DFT results

We ran EAM (force field) on orthorhombic Co3Fe6Ni (space group Amm2, orthorhombic) (remark: doubtful: the cell and its end members may not have kept one structure) and found that its energy of mixing from Fe3Co2 and Fe3Ni2 in the Fmmm structure is -7.777 meV/atom.